DFT results

| Crystal | Functional | Result |
|---|---|---|
| Ti–Si–GaP(110) junction with 2 atomic planes of Si | PBEsol | base-10 logarithm of the density of mid-gap states 13.75 per eV and cm²; ideal work of separation 2.88 J m-2 |
| junction with 3 atomic layers of ZnS sandwiched between Pt and Ge(110) | PBEsol | base-10 logarithm of the density of mid-gap states 13.23 per eV and cm²; ideal work of separation 1.24 J m-2 |
| silver on the (110) surface of germanium | PBEsol | base-10 logarithm of the density of mid-gap states 14.65 per eV and cm²; ideal work of separation 1.73 J m-2; Fermi-level pinning factor S 0.085 |
| Ti on 2-plane MgS on InP(110) | PBEsol | base-10 logarithm of the density of mid-gap states 12.85 per eV and cm²; ideal work of separation 1.24 J m-2 |